Calculated properties

Q: What does r²SCAN give for a Cr atom occupying an Al lattice site (Cr$_{Al}$) in cubic V$_3$Al (Pm$\bar{3}$n) (1 in every 8 substituted)?
A: The substitution energy is 0.56 eV.

Q: What does r2SCAN+rVV10 give for a Pt atom occupying a Mg lattice site (Pt$_{Mg}$) in normal spinel magnesium aluminate (1 in every 8 substituted) (remark: doubtful: it includes the strain energy of another functional's geometry)?
A: The substitution energy is 9.22 eV.

Task: estimate the HSE06 result for a P atom occupying a Se lattice site (P$_{Se}$) in tetragonal MgCdZn$_2$Se$_4$ (I$\bar{4}$2m) (1 in every 16 substituted) (remark: doubtful: it includes the strain energy of another functional's geometry).
Answer: substitution energy 2.80 eV

Task: estimate the r2SCAN+D3(BJ)-ATM result for a Zn atom occupying an In lattice site (Zn$_{In}$) (6-fold site) in tetragonal In$_3$S$_4$ (I4$_1$/amd) (1 in every 12 substituted).
Answer: substitution energy -0.63 eV

Task: estimate the GGA-PBEsol result for a Fe atom occupying a Cr lattice site (Fe$_{Cr}$) (12-fold site) in cubic Cr$_{23}$C$_6$ (Fm$\bar{3}$m) (1 in every 23 substituted).
Answer: substitution energy -0.65 eV

Task: estimate the TM result for P substituting for B in MoB3 (R-3m) (1 in 24) (remark: doubtful: it includes the strain energy of another functional's geometry).
Answer: substitution energy 1.85 eV

Task: estimate the r2SCAN+D3(BJ) result for a Ti atom occupying an Y lattice site (Ti$_{Y}$) in A-type yttria (1 in every 18 substituted) (remark: doubtful: the run may have ended in a false, metastable or unconverged electronic or spin state).
Answer: substitution energy 2.88 eV

Task: estimate the LDA result for a Cd atom occupying a Ga lattice site (Cd$_{Ga}$) in orthorhombic Y$_5$Ru$_2$Ga (Fmmm) (1 in every 4 substituted) (remark: doubtful: it includes the strain energy of another functional's geometry).
Answer: substitution energy 0.44 eV

Q: What does GGA-PBEsol give for a Ni atom occupying a Cu lattice site (Ni$_{Cu}$) in tetragonal Ag$_3$Cu$_2$ (I4/mmm) (1 in every 10 substituted)?
A: The substitution energy is 0.23 eV.

Q: What does rVV10 give for a S atom occupying an O lattice site (S$_{O}$) (site 8 of 8) in monoclinic MgSn$_3$Zn$_4$O$_8$ (Pm) (1 in every 16 substituted)?
A: The substitution energy is 2.62 eV.

Q: What does PET-MAD-S 1.6+D3(BJ) (machine-learned potential) give for a Se atom occupying a Te lattice site (Se$_{Te}$) in trigonal Mo$_2$S$_3$Te (P$\bar{3}$m1) (1 in every 6 substituted)?
A: The substitution energy is -1.04 eV.

Q: What does GGA-PBEsol give for a Ge atom occupying an As lattice site (Ge$_{As}$) (next to 1 Al and 3 Ga) in triclinic Ga$_2$Al$_2$N$_3$As (P1) (1 in every 4 substituted)?
A: The substitution energy is 0.61 eV.